First-principles data

| Crystal | Symmetry | Theory | Remark | Energy of mixing from ZnS and CuS in the F-43m structure [meV/atom] |
|---|---|---|---|---|
| ZnCuS2 | P-4m2 | DFT-LDA | doubtful: the cell and its end members may not have kept one structure | 47.72 |